At the DFT (r2SCAN) level, tetragonal ordered Zn0.5Cd0.5Te (#115) ((001) biaxial strain, ε = +3.6%) (remark: without LO-TO splitting) shows a maximum zone-center phonon frequency (no LO-TO splitting) of 158 cm-1.